Calculated properties

transition-state theory on ωB97M-V//r²SCAN+rVV10 gives TiCl4 adsorbed on a full inhibitor layer of acetylacetone (enol) (bound by Hacac + OH* → C5H7O2* + H2O; 2.0 per nm²) on amorphous TiO2 surface with an OH density of 4.1 nm⁻² (10 Pa gas pressure, 1.46 nm² cell) (remark: not checked against measurements; one patch of a glass that a learned potential made; with estimated vibrations) a log₁₀ of the equilibrium fractional surface coverage of the undissociated molecule at 250 °C, reactions excluded of -1.3.
optB88-vdW//r²SCAN+rVV10 predicts that the reaction MoOF4 → MoF4* + O* at a full inhibitor layer of butanethiol (bound by BuSH → C4H9S* + ½ H2; 6.1 per nm²) on clean tungsten (110) surface (supercell area of 1.48 nm²) (remark: not checked against measurements; from a constrained structure, not a true saddle; the inhibitors move aside, over an unknown barrier; the top may be a constrained point on the way into the layer) has a saddle-point energy relative to the isolated reactants of 0.69 eV and a ΔE‡ shift of the TS level by the inhibitor (inhibited − uninhibited, best site on each) of 4.33 eV.
r²SCAN+rVV10 predicts that the reaction aniline → C6H6N* + H* (by C-H scission) on bare CoSi2(111), ending in a Si-Co-Si trilayer (1.10 nm² cell) has a dTS(C–H) of the bond cleaved in the reaction of 1.54 Å, a lower bound for the imaginary normal-mode frequency of the first-order saddle point of 450 1/cm and a zero-point energy of the transition state less that of the separated reactants of -0.08 eV.
transition-state theory on optB88-vdW//r²SCAN+rVV10 predicts that the reaction O-[C3H9Si]* + HfCp(OMe)3 → O-Hf(C5H5)(OMe)2* + [C3H9Si]OMe (HfCp(OMe)3 = (cyclopentadienyl)trimethoxohafnium) at a full inhibitor layer of (dimethylamino)trimethylsilane (bound by SiMe3(NMe2) + H* → SiC3H9* + C2H7N; 2.5 per nm²), less one molecule per cell, on amorphous HfO2 with 6.7 OH per nm² (1.19 nm² cell, gas at 10 Pa) (remark: not checked against measurements; from a constrained structure, not a true saddle; one patch of a glass that a learned potential made; with estimated vibrations) has a log10(k/s⁻¹) from the adsorbed state at 250 °C of 0.4.
HSE06-D3(BJ)//r²SCAN+rVV10 predicts that the reaction O-H* + MoCl5 → O-MoCl4* + HCl at a full inhibitor layer of ethanol (bound by EtOH + OH* → C2H5O* + H2O; 3.4 per nm²) on amorphous WO3 with 4.1 OH per nm² (a model of tungsten's native oxide) (1.46 nm² cell) (remark: not checked against measurements; a surface atom is drawn up, over an unknown barrier; from a constrained structure, not a true saddle; one patch of a glass that a learned potential made; the products lie above the transition state) has a saddle-point energy relative to the isolated reactants of -0.47 eV and a ΔE‡ shift of the TS level by the inhibitor (inhibited − uninhibited, best site on each) of -0.22 eV.
rev-vdW-DF2//r²SCAN+rVV10 gives tris(acetylacetonato)ruthenium adsorbed on bare cubic-phase TaN(100) with a distortion (supercell area of 1.54 nm²) (remark: not checked against measurements; a structure isn't fully relaxed; crowded by its periodic images; its electronic state is in doubt; the adsorbed molecule has a nearly broken bond; the ideal slab's distortion is peculiar to this cell) an energy change on adsorption of the intact molecule (negative if bound) of -6.11 eV.
transition-state theory on rev-vdW-DF2//r²SCAN+rVV10 gives the reaction Ru(tmm)(CO)3 → C7H5O3Ru* + H* (by C-H scission; Ru(tmm)(CO)3 = tricarbonyl(trimethylenemethane)ruthenium) at a full inhibitor layer of diethyl sulfide (bound by Et2S → C2H5S* + C2H5*; 2.5 per nm²) on clean ruthenium (0001) surface (10 Pa gas pressure, 1.57 nm² cell) (remark: not checked against measurements; from a constrained structure, not a true saddle; the inhibitors move aside, over an unknown barrier; the top may be a constrained point on the way into the layer; with estimated vibrations) a log10(k/s⁻¹) from the adsorbed state at 250 °C of 1.5.
transition-state theory on optB88-vdW//r²SCAN+rVV10 predicts that the reaction RuEt(CO)2* + H2 → RuH(CO)2* + C2H6 on Cu2O(100) with 5.6 bridging OH per nm² (a model of copper's native oxide), carrying the product of O-H* + RuCpEt(CO)2 → O-RuEt(CO)2* + CpH (1.43 nm² cell, gas at 10 Pa) (remark: not checked against measurements; a higher saddle may lie on the way; its electronic state is in doubt; the path was followed in a higher electronic state; the precursor's own reaction is doubtful) has a log10 of net reaction events per site per second at 150 °C, disregarding competing reactions of -11.3, a log10 of net reaction events per site per second at 250 °C, disregarding competing reactions of -8.7, a log10 of net reaction events per site per second at 350 °C, disregarding competing reactions of -6.8 and a log10 of net reaction events per site per second at 450 °C, disregarding competing reactions of -5.5.